PET-OMat-S (machine-learned potential) run on NiPt2Sc (No. 139) finished: elastic stiffness constant C44 = 81.48 GPa, Poisson's ratio (Hill) = 0.325, speed of sound (longitudinal, polycrystalline) = 4.409 km/s, transverse wave speed cT in a polycrystalline solid = 2.244 km/s, Debye temperature from elastic wave velocities = 301.8 K